Simulation summary

formula & space group & functional & minimum first-shell distance around Si [Å] & d$_{max}$ from Si to its first coordination shell [Å] \\
\hline
monoclinic Pt$_{3}$Si & - & r2SCAN & 2.341 & 2.513 \\
TiPtNi$_{2}$Si$_{4}$ & Pm & r2SCAN & 2.283 & 2.647 \\
Ti$_{6}$Si$_{2}$BC & C2/m & r2SCAN & 2.617 & 3.325 \\
ordered Si$_{2.5}$Ge$_{1.5}$C & Cm & r2SCAN & 1.911 & 2.352 \\
thortveitite-type Sc$_{2}$Si$_{2}$O$_{7}$ & - & HSE06 & 1.609 & 1.632 \\
thortveitite-type In$_{2}$Si$_{2}$O$_{7}$ & - & PBEsol & 1.620 & 1.646 \\
HP1-SiS$_{2}$ & P2$_{1}$/c & HSE06+D3 & 2.121 & 2.132 \\
Cu$_{2}$SiSe$_{3}$ & P2$_{1}$/c & PBEsol & 2.256 & 2.342 \\
La$_{2}$SiO$_{5}$ & C2/c & r2SCAN & 1.625 & 1.651 \\
Y$_{3}$Sc$_{2}$SiTe$_{5}$ & C2/m & r2SCAN & 2.752 & 2.999 \\